Ga₄B₃P₇ in R3m by DFT-PBEsol => mean atomic volume 16 Å^3/atom
In4Pd4BiSb3 in P-43m by DFT-PBEsol (remark: without LO-TO splitting) => maximum zone-center phonon frequency (no LO-TO splitting) 165 cm-1
KCuCl₂ in I-42d, +1.5% biaxial strain in the (001) plane by DFT-PBEsol => computed energy band gap 1.3 eV
WPt in P4/nmm by DFT-PBEsol => bulk modulus 298 GPa
K₂ScInI₄Br₂ in P-1 by DFT-PBEsol => mean atomic volume 39 Å^3/atom
CaScPt₂Ga₂ in P-3m1 by PET-MAD-S 1.6 (machine-learned potential) => mean atomic volume 19 Å^3/atom
Zn₆SeSTe₄ in I222, -0.8% biaxial strain in the (010) plane by DFT-PBEsol => total energy per atom referenced to zero strain 1.000 meV/atom, ⟨σ_∥⟩ (tension positive) -0.882 GPa
Ni₃Al (trinickel aluminide) in Fm-3m by DFT (LDA) => density of states N(E) averaged over approximately E_F ± 0.2 eV 0.670 states/eV per atom, average Fermi velocity 3.186 10⁵ m/s
BaSn₃Pd in I4mm by DFT-HSE06 => computed energy band gap 0.0 eV
MnAlH₆ in R-3 by PBEsol+SOC => density of states N(E) averaged over approximately E_F ± 0.2 eV 0.436 states/eV per atom, maximum local spin moment 2.146 μ_B, largest orbital moment magnitude on any atom 0.058 μ_B
Ba₂HfTaO₆ in P4/mmm by DFT-PBEsol => bulk resistivity at room temperature 20 uOhm cm
Ga2AlInAs3Sb in Cm by DFT-HSE06 => electron band mass 0.07 m_e
Eu3Bi2 in P-3m1 by TASK => density of states N(E) averaged over approximately E_F ± 0.2 eV 1.094 states/eV per atom, spin polarization near the Fermi level 100 %, maximum local spin moment 6.620 μ_B
VRh2Ir in Ama2 by PET-OMat-S (machine-learned potential) => polycrystalline shear modulus in the Voigt-Reuss-Hill approximation 135.9 GPa, aggregate Young's modulus Y (VRH) 348.6 GPa, VRH Poisson's ratio 0.282, polycrystalline longitudinal sound velocity 5.761 km/s, S-wave velocity of the polycrystalline material 3.174 km/s, Debye temperature from elastic constants 438.9 K
LiZr₃ in P6₃/mmc by DFT-PBEsol => lowest Γ-point phonon frequency excluding acoustic modes (imaginary reported as negative) -46.78 cm-1
InP₂O₄Br in P4/mmm by MACE-MPA-0 (machine-learned potential) => mean atomic volume 13 Å^3/atom
NaCuC₂ in P4/mmm by rev-vdW-DF2 => lowest Γ-point phonon frequency excluding acoustic modes (imaginary reported as negative) 101.6 cm-1
Ba2InRh3O8 in R3m by DFT-PBEsol => bulk modulus 122 GPa
BiO₂ (dibismuth tetroxide) in C2/c by DFT-HSE06 (remark: doubtful: this method may have relaxed the cell to another structure than the given one; without LO-TO splitting) => maximum zone-center phonon frequency (no LO-TO splitting) 702 cm-1
Sr₃BAsO₃ in P6₃/mmc by r²SCAN+D4 (remark: doubtful) => hole effective mass (harmonic mean over directions) 1.131 m_e
CdSn3Te4 in P4/mmm by PET-OMat-S (machine-learned potential) (remark: without LO-TO splitting) => maximum zone-center phonon frequency (no LO-TO splitting) 108 cm-1
In₂GaAsSb₂ in P3m1 by DFT-r2SCAN => a-axis length 4.432 Å, lattice parameter c 21.76 Å, ρ 5.543 g/cm^3, average nearest-neighbour interatomic distance 2.679 Å
AuAlTe2 in I-42d by DFT-PBEsol => c33 72.03 GPa, c44 26.87 GPa, VRH Poisson's ratio 0.344, polycrystalline longitudinal sound velocity 3.515 km/s, S-wave velocity of the polycrystalline material 1.715 km/s, Debye temperature from elastic constants 185.8 K
Tl₂SnMg₂Te₄ in C2/m by DFT (LDA) (remark: doubtful: it includes the strain energy of another functional's geometry) => formation enthalpy -0.4 eV/atom